formula, symmetry, system, method, remark, highest zone-center phonon frequency [cm-1]
Zr3NiO, Cmcm, +2% biaxial strain in the (001) plane, r²SCAN, without LO-TO splitting, 399